Relaxed structures from a DFT study of a Si dangling bond (backed by three Si) near the interface of SiO2 on Si0.75Ge0.25(001) strained to Si

They can include metastable forms and reference structures, such as a clean host or a free molecule. Learned potentials proposed many of the starting structures, and made any amorphous part.

A reaction's end (Ge20H6O69Si113, charge -1, net moment 1 μB), relaxed in r2SCAN:
208
Lattice="10.8886 0 0 0 10.8886 0 0.5327 0.1803 30.2467" pbc="T T T"
O 2.848 8.163 0.137
O 8.326 2.712 0.248
Si 7.296 7.231 0.442
Si 8.768 9.085 0.498
Si 1.739 7.042 0.618
Si 3.978 9.272 0.648
Si 1.241 1.196 0.686
Si 4.403 4.077 0.651
Si 7.245 1.577 0.775
Si 9.431 3.796 0.838
H 10.219 8.62 1.054
Si 2.858 5.377 1.874
Si 8.295 5.591 1.892
Si 5.648 8.134 1.9
Si 2.841 10.899 1.951
Si 0.067 2.604 2.142
Si 5.695 2.764 2.069
Si 8.282 10.827 2.055
Si 0.345 8.017 2.213
Si 4.219 1.388 3.319
Si 1.515 4.047 3.318
Si 4.242 6.78 3.258
Si 7.041 4.173 3.369
Si 9.665 6.758 3.386
Si 6.855 9.519 3.37
Si 1.564 9.573 3.426
Si 9.637 1.252 3.472
Si 2.892 2.747 4.708
Si 8.339 2.742 4.74
Ge 5.564 5.441 4.738
Si 2.934 8.152 4.692
Si 8.307 8.188 4.692
Ge 0.15 5.38 4.757
Ge 0.135 10.827 4.845
Ge 5.526 10.889 4.766
Ge 6.948 1.406 6.148
Si 4.212 4.073 6.146
Ge 1.549 6.819 6.125
Ge 6.969 6.841 6.147
Ge 1.539 1.395 6.162
Si 9.673 4.031 6.182
Si 4.198 9.494 6.168
Si 9.622 9.465 6.182
Si 5.567 2.748 7.535
Si 2.886 5.435 7.535
Si 8.321 5.416 7.515
Si 11.014 8.143 7.525
Si 5.574 8.187 7.545
Si 2.865 10.861 7.535
Si 8.305 10.881 7.53
Si 0.139 2.717 7.567
Si 4.203 1.377 8.866
Si 9.649 1.359 8.91
Si 1.533 4.062 8.894
Si 6.965 4.074 8.89
Si 4.216 6.825 8.906
Si 9.663 6.784 8.877
Si 1.494 9.5 8.88
Si 6.946 9.529 8.899
Si 8.315 8.154 10.223
Si 2.898 2.729 10.269
Si 8.312 2.739 10.283
Ge 5.582 5.426 10.284
Ge 11.018 5.397 10.268
Si 2.863 8.191 10.27
Ge 11.002 10.841 10.289
Ge 5.541 10.903 10.266
Ge 1.541 1.362 11.673
Ge 6.906 1.414 11.704
Si 4.228 4.06 11.695
Si 9.665 4.056 11.7
Ge 1.527 6.789 11.676
Ge 6.985 6.825 11.695
Si 9.607 9.461 11.654
Si 4.174 9.561 11.679
Si 11.046 2.712 13.041
Si 10.946 8.097 13.01
Si 5.561 8.229 12.993
Si 8.234 10.814 12.984
Si 2.92 5.423 13.067
Si 8.343 5.423 13.091
Si 2.866 10.897 13.129
Si 5.544 2.776 13.16
Si 9.614 1.283 14.247
Si 1.428 9.426 14.315
Si 1.561 4.05 14.405
Si 4.272 6.883 14.37
Si 6.884 9.523 14.425
Si 6.984 4.13 14.5
Si 9.651 6.796 14.495
Si 4.187 1.417 14.555
Si 10.902 10.746 15.583
Si 8.381 2.645 15.698
Si 2.81 8.155 15.704
Ge 11.096 5.408 15.814
Ge 5.774 5.737 15.842
Si 8.275 8.215 15.801
Si 3.029 2.97 15.943
Ge 5.584 10.916 15.901
O 1.074 0.879 16.311
Si 10.079 3.618 16.979
Si 4.212 4.6 17.081
Si 1.818 6.571 17.123
Si 3.959 9.615 17.093
Si 9.42 9.754 17.09
Si 7.304 1.16 17.151
Si 0.812 2.009 17.441
O 2.322 2.622 17.449
Ge 6.938 7.185 17.501
O 3.032 5.602 17.657
O 8.372 10.902 17.656
H 3.03 10.538 17.804
H 9.651 3.981 18.342
O 5.02 3.977 18.355
O 1.11 7.212 18.446
O 10 8.972 18.418
O 6.813 2.014 18.459
Si 5.343 8.577 18.611
O 11.203 1.226 18.771
Si 6.327 3.413 19.109
O 7.552 4.484 19.157
O 9.594 6.426 19.201
Si 10.637 7.68 19.17
Si 8.009 6.041 19.378
O 5.936 9.871 19.462
O 4.757 7.552 19.767
Si 10.923 1.261 20.356
O 5.856 3.126 20.615
O 9.334 1.207 20.729
O 11.044 8.155 20.665
O 0.674 2.63 20.898
O 4.646 0.815 21.025
O 7.742 6.351 20.968
Si 5.64 10.433 20.957
O 0.703 10.801 20.975
O 3.262 3.006 21.235
Si 4.562 7.695 21.372
Si 4.717 2.373 21.469
O 1.585 4.998 21.634
Si 10.935 9.461 21.613
O 7.039 10.92 21.578
O 3.034 7.301 21.727
Si 8.595 0.28 21.848
Si 1.785 3.379 21.791
O 4.933 9.223 21.785
O 9.355 9.738 21.868
O 5.516 6.695 22.2
Si 7.016 6.138 22.406
Si 2.325 6.106 22.555
O 6.992 4.578 22.867
O 5.203 2.563 23.005
O 0.793 9.191 23.011
O 8.737 0.991 23.285
O 1.531 2.852 23.294
O 3.472 5.278 23.342
O 7.701 6.996 23.597
O 1.334 6.722 23.666
Si 6.203 3.535 23.836
H 1.97 3.271 24.043
Si 0.658 8.094 24.187
O 10.006 7.79 24.472
Si 8.085 1.235 24.737
O 7.205 2.593 24.681
O 5.343 4.41 24.894
Si 3.92 5.164 24.882
Si 8.575 7.257 24.936
O 7.175 10.831 25.145
O 2.748 4.255 25.542
O 4.034 6.626 25.543
O 1.343 8.647 25.522
O 8.733 5.858 25.746
O 9.316 1.465 25.76
O 7.943 8.404 25.897
O 5.424 8.861 25.973
H 2.787 10.635 26.117
Si 6.87 9.591 26.161
O 0.741 2.771 26.354
Si 4.522 7.691 26.667
Si 2.111 9.465 26.688
Si 2.021 3.627 26.843
Si 10.154 2.293 26.864
O 9.339 3.654 27.204
Si 8.957 5.234 27.228
O 3.222 8.429 27.296
O 3.085 2.654 27.562
O 6.919 10.232 27.649
O 5.265 4.16 27.66
O 1.627 4.85 27.814
O 5.355 6.84 27.769
O 1.05 9.973 27.801
O 10.173 6.067 27.933
O 5.32 1.452 27.98
O 7.571 5.384 28.027
O 10.392 1.271 28.099
Si 4.532 2.835 28.262
Si 5.998 5.46 28.339
Si 6.132 0.257 28.734
Si 0.563 5.562 28.807
Si 10.948 10.794 28.79
O 9.724 9.825 29.242
O 5.109 10.192 29.547
O 1.347 6.756 29.571
O 7.197 0.981 29.698
O 4.359 3.116 29.848
O 10.904 4.447 29.824
H 2.304 2.215 29.855
O 5.737 5.336 29.935
O 0.819 0.264 30.169

A reaction's end (Ge20H6O69Si113, charge -1, net moment 1 μB), relaxed in r2SCAN:
208
Lattice="10.8886 0 0 0 10.8886 0 0.5327 0.1803 30.2467" pbc="T T T"
O 2.8 8.18 0.145
O 8.354 2.64 0.194
Si 7.387 7.376 0.529
Si 4.401 4.12 0.648
Si 1.653 7.089 0.628
Si 3.947 9.277 0.642
Si 1.355 1.237 0.732
Si 9.629 3.511 0.69
Si 9.09 9.068 0.738
Si 7.242 1.532 0.773
H 9.033 4.84 1.25
Si 2.824 5.421 1.869
Si 5.626 8.171 1.91
Si 5.703 2.79 2.05
Si 0.082 8.229 1.956
Si 2.872 10.895 1.996
Si 8.289 10.829 2.097
Si 0.116 2.529 2.226
Si 8.075 5.889 2.162
Si 4.233 1.422 3.332
Si 1.513 4.086 3.331
Si 4.219 6.803 3.261
Si 6.999 4.173 3.413
Si 9.735 6.876 3.432
Si 6.833 9.546 3.397
Si 1.469 9.555 3.352
Si 9.58 1.272 3.532
Si 2.883 2.767 4.711
Si 2.875 8.183 4.655
Si 8.289 8.231 4.726
Ge 5.519 0.036 4.79
Si 8.321 2.787 4.784
Ge 0.143 5.416 4.772
Ge 5.519 5.463 4.76
Ge 0.117 10.827 4.846
Ge 1.55 6.844 6.141
Si 4.157 9.514 6.141
Ge 1.523 1.405 6.155
Ge 6.936 1.433 6.182
Si 4.185 4.084 6.171
Si 9.666 4.072 6.198
Ge 6.951 6.857 6.154
Si 9.604 9.497 6.214
Si 8.302 5.436 7.529
Si 5.537 8.206 7.53
Si 10.997 8.158 7.532
Si 2.844 10.873 7.532
Si 11.013 2.733 7.563
Si 5.541 2.767 7.556
Si 2.871 5.449 7.553
Si 8.291 10.902 7.557
Si 4.179 1.387 8.872
Si 9.634 1.385 8.922
Si 1.514 4.072 8.899
Si 6.949 4.089 8.902
Si 4.203 6.842 8.913
Si 9.646 6.802 8.886
Si 1.477 9.515 8.885
Si 6.915 9.541 8.896
Si 8.29 8.169 10.218
Si 2.877 2.74 10.27
Si 8.295 2.753 10.291
Ge 5.565 5.44 10.29
Ge 10.993 5.403 10.27
Si 2.844 8.204 10.271
Ge 5.514 10.91 10.269
Ge 10.984 10.856 10.291
Si 9.588 9.471 11.649
Ge 1.526 1.371 11.678
Ge 6.887 1.419 11.704
Si 4.212 4.065 11.695
Si 9.647 4.064 11.708
Ge 1.51 6.793 11.674
Ge 6.972 6.836 11.698
Si 4.154 9.568 11.684
Si 11.026 2.717 13.043
Si 10.926 8.101 13.003
Si 5.543 8.236 12.993
Si 8.216 10.818 12.983
Si 2.903 5.424 13.065
Si 8.326 5.429 13.094
Si 2.848 10.9 13.132
Si 5.522 2.779 13.159
Si 9.597 1.284 14.246
Si 1.41 9.426 14.311
Si 1.546 4.051 14.404
Si 4.258 6.883 14.366
Si 6.868 9.525 14.424
Si 6.968 4.13 14.497
Si 9.637 6.799 14.494
Si 4.171 1.418 14.556
Si 10.884 10.745 15.579
Si 8.364 2.645 15.696
Si 2.796 8.154 15.697
Ge 11.079 5.405 15.812
Ge 5.758 5.734 15.837
Si 8.262 8.218 15.796
Si 3.014 2.969 15.94
Ge 5.566 10.914 15.902
O 1.062 0.876 16.302
Si 10.065 3.611 16.977
Si 7.288 1.157 17.146
Si 4.197 4.598 17.078
Si 1.806 6.568 17.113
Si 3.946 9.606 17.096
Si 9.406 9.754 17.088
Si 0.8 2.002 17.436
O 2.308 2.619 17.447
Ge 6.928 7.179 17.492
O 3.018 5.601 17.653
O 8.357 10.901 17.655
H 3.018 10.526 17.814
H 9.639 3.971 18.342
O 5.005 3.976 18.354
O 1.101 7.215 18.434
O 9.984 8.969 18.417
O 6.798 2.01 18.455
Si 5.337 8.564 18.608
O 11.196 1.21 18.764
Si 6.312 3.409 19.104
O 7.537 4.48 19.155
O 9.587 6.415 19.182
Si 10.626 7.672 19.157
Si 8.001 6.036 19.367
O 5.931 9.857 19.462
O 4.766 7.533 19.768
Si 10.916 1.241 20.347
O 5.844 3.116 20.61
O 9.327 1.186 20.721
O 11.037 8.134 20.655
O 0.666 2.609 20.893
O 4.643 0.796 21.027
O 7.749 6.348 20.961
Si 5.637 10.415 20.957
O 0.694 10.78 20.97
O 3.257 2.979 21.241
Si 4.572 7.674 21.373
Si 4.716 2.354 21.468
O 1.589 4.976 21.623
Si 10.926 9.437 21.602
O 7.034 10.908 21.581
O 3.045 7.276 21.725
Si 8.593 0.257 21.84
Si 1.778 3.355 21.786
O 4.937 9.204 21.787
O 9.344 9.712 21.854
O 5.53 6.679 22.206
Si 7.032 6.12 22.399
Si 2.333 6.078 22.545
O 7.017 4.554 22.844
O 5.214 2.547 23.001
O 0.777 9.162 23.003
O 8.752 0.96 23.279
O 1.515 2.836 23.291
O 3.481 5.249 23.33
O 7.723 6.964 23.599
O 1.341 6.692 23.657
Si 6.229 3.515 23.819
H 1.999 3.224 24.028
Si 0.668 8.064 24.18
O 10.026 7.75 24.504
Si 8.1 1.208 24.729
O 7.226 2.57 24.668
O 5.382 4.404 24.875
Si 3.94 5.12 24.865
Si 8.584 7.225 24.945
O 7.184 10.809 25.142
O 2.8 4.151 25.503
O 1.381 8.627 25.495
O 4.022 6.574 25.55
O 9.331 1.432 25.753
O 8.727 5.826 25.764
O 7.949 8.378 25.898
O 5.429 8.829 25.925
Si 6.87 9.563 26.147
H 2.832 10.611 26.09
O 0.757 2.722 26.377
Si 4.535 7.664 26.639
Si 2.145 9.447 26.661
Si 2.049 3.586 26.818
Si 10.162 2.245 26.872
O 9.342 3.609 27.207
Si 8.958 5.19 27.238
O 3.246 8.408 27.281
O 3.092 2.644 27.607
O 6.897 10.195 27.641
O 5.276 4.161 27.65
O 1.664 4.877 27.703
O 5.401 6.84 27.737
O 1.075 9.959 27.76
O 5.344 1.449 27.971
O 10.175 6.01 27.956
O 10.376 1.214 28.106
O 7.59 5.355 28.066
Si 4.559 2.831 28.264
Si 6.008 5.459 28.334
Si 6.12 0.228 28.727
Si 0.611 5.51 28.75
Si 11.038 10.781 28.807
O 9.922 9.79 29.425
O 5.068 10.187 29.529
O 1.364 6.679 29.557
O 7.184 0.931 29.71
O 11.021 4.287 29.705
O 4.431 3.12 29.85
O 5.722 5.383 29.928
H 2.384 2.426 30.042
O 1.03 0.356 30.071

A reaction's end (Ge20H6O69Si113, charge -1, net moment 1 μB), relaxed in r2SCAN:
208
Lattice="10.8886 0 0 0 10.8886 0 0.5327 0.1803 30.2467" pbc="T T T"
O 2.839 8.197 0.121
O 8.321 2.739 0.231
Si 7.345 7.236 0.498
Si 9.147 8.735 0.546
Si 4.394 4.119 0.642
Si 1.704 7.086 0.583
Si 3.961 9.311 0.624
Si 1.259 1.271 0.706
Si 7.232 1.629 0.771
Si 9.41 3.828 0.86
H 9.136 10.192 1.418
Si 2.83 0.039 1.948
Si 2.836 5.424 1.85
Si 0.126 8.147 1.943
Si 5.644 8.184 1.87
Si 8.275 5.582 1.956
Si 5.667 2.799 2.069
Si 0.05 2.644 2.161
Si 8.183 0.165 2.3
Si 4.232 6.814 3.234
Si 4.209 1.406 3.317
Si 1.519 4.084 3.316
Si 1.46 9.562 3.313
Si 7.008 4.184 3.401
Si 9.699 6.795 3.356
Si 6.846 9.503 3.397
Si 9.658 1.385 3.608
Si 2.877 8.193 4.622
Si 2.886 2.77 4.701
Ge 5.528 5.47 4.738
Si 8.325 8.188 4.689
Ge 5.518 0.029 4.771
Si 8.303 2.825 4.823
Ge 0.151 5.424 4.751
Ge 0.137 10.824 4.845
Ge 1.554 6.851 6.119
Ge 6.958 6.86 6.139
Si 4.157 9.511 6.127
Ge 1.537 1.41 6.154
Ge 6.932 1.424 6.177
Si 4.193 4.093 6.151
Si 9.678 4.101 6.207
Si 9.609 9.483 6.185
Si 5.542 2.772 7.545
Si 2.873 5.451 7.534
Si 8.308 5.454 7.532
Si 5.541 8.206 7.515
Si 11.005 8.162 7.518
Si 2.857 10.878 7.527
Si 8.294 10.89 7.538
Si 11.015 2.735 7.556
Si 4.186 1.393 8.869
Si 9.636 1.379 8.906
Si 1.519 4.076 8.889
Si 6.955 4.091 8.891
Si 4.206 6.84 8.898
Si 9.653 6.816 8.884
Si 1.484 9.518 8.874
Si 6.918 9.541 8.887
Si 8.293 8.175 10.216
Si 2.879 2.745 10.265
Si 8.299 2.751 10.279
Ge 5.568 5.441 10.28
Ge 10.998 5.407 10.261
Si 2.85 8.204 10.259
Ge 5.522 10.914 10.263
Ge 10.989 10.857 10.281
Si 9.591 9.478 11.646
Ge 1.526 1.374 11.671
Ge 6.893 1.423 11.699
Si 4.215 4.07 11.689
Si 9.65 4.066 11.696
Ge 1.514 6.798 11.666
Ge 6.973 6.838 11.691
Si 4.157 9.571 11.674
Si 11.027 2.72 13.037
Si 10.928 8.105 12.997
Si 5.544 8.238 12.987
Si 8.22 10.823 12.982
Si 2.906 5.428 13.059
Si 8.328 5.429 13.086
Si 2.85 10.902 13.123
Si 5.526 2.783 13.154
Si 9.599 1.29 14.247
Si 1.41 9.431 14.306
Si 1.547 4.055 14.396
Si 4.258 6.888 14.363
Si 6.87 9.527 14.419
Si 4.173 1.421 14.549
Si 6.97 4.133 14.493
Si 9.637 6.801 14.487
Si 10.885 10.747 15.579
Si 8.363 2.649 15.697
Si 2.794 8.158 15.694
Ge 11.08 5.408 15.805
Ge 5.759 5.737 15.833
Si 8.26 8.217 15.794
Si 3.014 2.973 15.932
Ge 5.566 10.917 15.897
O 1.061 0.873 16.313
Si 10.067 3.616 16.975
Si 7.286 1.16 17.146
Si 4.196 4.602 17.071
Si 1.803 6.572 17.111
Si 3.946 9.61 17.092
Si 9.404 9.754 17.087
Si 0.802 2.007 17.439
O 2.309 2.624 17.44
Ge 6.927 7.178 17.492
O 3.017 5.605 17.647
O 8.357 10.903 17.652
H 3.02 10.53 17.811
O 5.003 3.976 18.346
H 9.644 3.982 18.34
O 1.095 7.213 18.434
O 9.982 8.97 18.416
O 6.791 2.007 18.457
Si 5.333 8.563 18.605
O 11.207 1.229 18.777
Si 6.307 3.409 19.101
O 7.536 4.476 19.147
O 9.581 6.42 19.192
Si 10.623 7.675 19.16
Si 7.997 6.032 19.371
O 5.932 9.854 19.457
O 4.755 7.536 19.766
Si 10.916 1.246 20.358
O 5.835 3.128 20.608
O 9.324 1.184 20.717
O 11.036 8.14 20.657
O 0.659 2.61 20.924
Si 5.632 10.418 20.949
O 4.642 0.802 21.008
O 7.739 6.327 20.966
O 0.693 10.783 20.976
O 3.25 2.982 21.251
Si 4.563 7.679 21.37
Si 4.711 2.356 21.465
Si 10.925 9.44 21.61
O 7.029 10.905 21.577
O 1.581 4.977 21.654
O 3.039 7.273 21.73
Si 8.588 0.258 21.838
Si 1.775 3.356 21.811
O 4.922 9.212 21.78
O 9.343 9.715 21.861
O 5.522 6.69 22.206
Si 7.017 6.119 22.407
Si 2.335 6.082 22.566
O 6.984 4.561 22.874
O 5.213 2.529 22.998
O 0.776 9.166 23.012
O 8.743 0.97 23.273
O 1.526 2.833 23.317
O 3.479 5.25 23.354
O 7.718 6.972 23.595
O 1.358 6.707 23.684
Si 6.206 3.502 23.835
H 1.971 3.257 24.059
Si 0.668 8.075 24.196
O 10.027 7.743 24.501
Si 8.102 1.211 24.729
O 7.215 2.565 24.678
O 5.336 4.353 24.904
Si 3.924 5.125 24.894
Si 8.586 7.217 24.941
O 7.202 10.803 25.147
O 1.359 8.649 25.521
O 2.739 4.229 25.557
O 4.066 6.584 25.558
O 9.34 1.44 25.742
O 8.719 5.807 25.741
O 7.962 8.367 25.905
O 5.449 8.847 25.962
H 2.856 10.604 26.087
Si 6.899 9.565 26.163
O 0.78 2.67 26.411
Si 4.561 7.669 26.659
Si 2.164 9.451 26.673
Si 10.168 2.229 26.88
Si 2.058 3.552 26.863
O 9.371 3.607 27.21
Si 8.991 5.191 27.219
O 3.257 8.4 27.285
O 3.172 2.601 27.538
O 5.315 4.174 27.658
O 6.957 10.204 27.655
O 5.426 6.846 27.759
O 1.132 9.988 27.8
O 1.66 4.74 27.868
O 10.236 6.026 27.867
O 5.445 1.485 28.003
O 10.336 1.171 28.104
O 7.632 5.365 28.066
Si 4.6 2.839 28.258
Si 6.051 5.465 28.345
Si 6.19 0.241 28.744
Si 0.598 5.538 28.79
Si 11.016 10.756 28.81
O 9.911 9.683 29.344
O 1.41 6.749 29.486
O 5.105 10.216 29.52
O 7.268 0.897 29.752
O 4.391 3.138 29.836
H 2.291 2.36 29.913
O 10.883 4.509 29.863
O 5.763 5.364 29.938
O 0.886 0.33 30.151

A reaction's end (Ge20H6O69Si113, charge -1, net moment 1 μB), relaxed in r2SCAN:
208
Lattice="10.8886 0 0 0 10.8886 0 0.5327 0.1803 30.2467" pbc="T T T"
O 2.751 8.234 0.085
O 8.305 2.688 0.234
Si 7.496 7.296 0.529
Si 3.687 9.511 0.452
Si 4.423 4.113 0.633
Si 1.629 7.106 0.604
Si 1.268 1.369 0.725
Si 9.125 9.061 0.75
Si 7.234 1.552 0.784
Si 9.39 3.788 0.846
H 4.925 8.914 1.195
Si 2.828 5.418 1.828
Si 2.77 0.11 2.008
Si 8.301 5.561 1.956
Si 0.091 8.205 1.98
Si 5.699 2.787 2.071
Si 5.962 7.929 2.13
Si 8.315 10.837 2.087
Si 10.896 2.636 2.191
Si 4.247 1.413 3.335
Si 1.517 4.072 3.311
Si 4.231 6.757 3.261
Si 7.033 4.163 3.408
Si 9.714 6.784 3.372
Si 1.479 9.536 3.352
Si 9.612 1.272 3.529
Si 6.93 9.564 3.464
Si 2.911 8.178 4.644
Si 2.887 2.759 4.703
Si 8.355 8.17 4.73
Si 8.325 2.756 4.788
Ge 0.167 5.408 4.762
Ge 5.551 5.426 4.763
Ge 0.136 10.816 4.845
Ge 5.526 10.907 4.798
Ge 1.572 6.833 6.13
Si 4.175 9.495 6.15
Ge 1.537 1.395 6.154
Ge 6.948 1.413 6.191
Si 4.198 4.064 6.17
Si 9.683 4.056 6.184
Ge 6.968 6.84 6.154
Si 9.641 9.466 6.214
Si 2.886 5.433 7.547
Si 8.32 5.417 7.524
Si 0.141 8.142 7.539
Si 5.556 8.188 7.534
Si 2.859 10.861 7.532
Si 8.308 10.872 7.549
Si 0.135 2.719 7.56
Si 5.554 2.751 7.561
Si 4.193 1.371 8.875
Si 9.648 1.364 8.915
Si 1.526 4.059 8.895
Si 6.965 4.074 8.901
Si 4.217 6.824 8.911
Si 9.663 6.786 8.881
Si 1.5 9.502 8.891
Si 6.932 9.524 8.899
Si 8.307 8.15 10.217
Si 2.888 2.727 10.269
Si 8.308 2.733 10.287
Ge 5.58 5.425 10.289
Ge 11.007 5.388 10.269
Si 2.863 8.188 10.274
Ge 10.999 10.842 10.29
Ge 5.529 10.893 10.27
Si 9.599 9.458 11.648
Ge 1.536 1.359 11.678
Ge 6.899 1.406 11.704
Si 9.658 4.049 11.705
Si 4.222 4.053 11.693
Ge 1.521 6.781 11.673
Ge 6.984 6.823 11.698
Si 4.168 9.554 11.686
Si 11.036 2.704 13.043
Si 10.935 8.089 13.003
Si 5.554 8.222 12.995
Si 8.227 10.805 12.982
Si 2.913 5.411 13.064
Si 8.336 5.414 13.092
Si 2.858 10.887 13.13
Si 5.533 2.768 13.157
Si 9.605 1.273 14.247
Si 1.417 9.416 14.31
Si 1.554 4.041 14.402
Si 4.264 6.872 14.367
Si 6.878 9.514 14.424
Si 6.975 4.119 14.497
Si 9.643 6.789 14.493
Si 4.179 1.409 14.553
Si 10.89 10.734 15.58
Si 8.37 2.635 15.695
Si 2.8 8.143 15.697
Ge 11.086 5.397 15.809
Ge 5.764 5.724 15.837
Si 8.266 8.205 15.799
Si 3.021 2.96 15.938
Ge 5.574 10.906 15.898
O 1.065 0.865 16.307
Si 10.07 3.606 16.974
Si 7.293 1.149 17.147
Si 4.201 4.59 17.076
Si 1.808 6.559 17.118
Si 3.949 9.602 17.087
Si 9.41 9.743 17.088
Si 0.804 1.997 17.435
O 2.313 2.61 17.444
Ge 6.927 7.17 17.495
O 3.022 5.591 17.653
O 8.362 10.891 17.655
H 3.022 10.523 17.804
H 9.643 3.968 18.339
O 5.008 3.966 18.351
O 1.099 7.2 18.441
O 9.988 8.959 18.417
O 6.801 1.999 18.456
Si 5.329 8.557 18.602
O 11.2 1.215 18.768
Si 6.313 3.399 19.104
O 7.539 4.469 19.157
O 9.582 6.41 19.194
Si 10.624 7.663 19.163
Si 7.996 6.027 19.372
O 5.928 9.847 19.458
O 4.734 7.535 19.757
Si 10.91 1.241 20.349
O 5.838 3.11 20.609
O 9.318 1.182 20.709
O 11.031 8.132 20.66
O 0.656 2.604 20.91
Si 5.627 10.41 20.95
O 4.634 0.792 21.014
O 7.732 6.339 20.963
O 0.687 10.779 20.968
O 3.247 2.976 21.24
Si 4.544 7.674 21.363
Si 4.706 2.348 21.462
O 1.58 4.971 21.63
Si 10.918 9.439 21.603
O 7.023 10.901 21.576
O 3.019 7.279 21.727
Si 8.581 0.259 21.832
Si 1.772 3.352 21.795
O 4.918 9.202 21.779
O 9.337 9.716 21.856
O 5.498 6.672 22.187
Si 6.999 6.122 22.397
Si 2.311 6.082 22.553
O 6.978 4.563 22.86
O 5.199 2.534 22.997
O 0.771 9.17 23.005
O 8.735 0.978 23.264
O 1.52 2.837 23.304
O 3.454 5.265 23.357
O 7.676 6.985 23.592
O 1.305 6.693 23.652
Si 6.195 3.512 23.825
H 1.966 3.257 24.047
Si 0.638 8.068 24.174
O 9.988 7.768 24.471
Si 8.093 1.226 24.719
O 7.205 2.579 24.669
O 5.328 4.373 24.888
Si 3.912 5.139 24.893
Si 8.554 7.235 24.928
O 7.19 10.821 25.14
O 1.339 8.61 25.505
O 2.736 4.235 25.559
O 4.05 6.596 25.563
O 9.329 1.459 25.731
O 8.702 5.829 25.73
O 7.931 8.381 25.899
O 5.417 8.869 25.928
H 2.8 10.609 26.025
Si 6.868 9.581 26.144
O 0.753 2.713 26.402
Si 4.533 7.702 26.648
Si 2.12 9.461 26.635
Si 10.143 2.261 26.87
Si 2.031 3.588 26.865
O 9.329 3.63 27.195
Si 8.953 5.213 27.211
O 3.23 8.439 27.27
O 3.128 2.64 27.575
O 5.245 4.256 27.631
O 6.898 10.214 27.642
O 1.071 10.002 27.739
O 1.626 4.793 27.849
O 5.4 6.912 27.771
O 5.453 1.557 27.875
O 10.187 6.042 27.882
O 7.589 5.4 28.045
O 10.319 1.217 28.099
Si 4.592 2.885 28.217
Si 6.014 5.518 28.339
Si 6.119 0.304 28.67
Si 0.548 5.54 28.795
Si 11.037 10.815 28.796
O 9.963 9.8 29.446
O 4.924 10.332 29.381
O 1.341 6.745 29.522
O 7.138 0.914 29.75
O 4.486 3.113 29.816
O 10.853 4.465 29.835
O 5.748 5.394 29.933
O 1.067 0.436 30.015
H 2.388 2.544 30.068
